DFT results

α-quartz silicon dioxide (P3221, #154), interstitial Si, charge +3, spin 1/2, about C1 symmetry, nucleus: O with 2 Si at 1.62 to 1.65 Å, 2.53 Å from the atom with the most spin by HSE06 hybrid DFT (remark: this charge is never the stable one) → isotropic ¹⁷O hyperfine coupling a -103 MHz, axial ¹⁷O hyperfine coupling b (A∥ = a + 2b) -13.0 MHz, quadrupole coupling eQVzz/h of ¹⁷O -4.41 MHz, field-gradient asymmetry η 0.70, net spin on the atom (in its Voronoi cell) 0.099 electrons, net s spin on the atom (in its PAW sphere) 0.012 electrons
monoclinic hafnia, Mo at an interstitial site, charge +1, spin 1/2, about C1 symmetry, nucleus: O with 4 Hf at 2.14 to 2.36 Å, 2.82 Å from the atom with the most spin by DD-PBE0 on HSE06 geometries → isotropic ¹⁷O hyperfine coupling a -25.6 MHz, axial ¹⁷O hyperfine coupling b (A∥ = a + 2b) -5.91 MHz, quadrupole coupling eQVzz/h of ¹⁷O 0.64 MHz, net spin on the atom (in its Voronoi cell) 0.050 electrons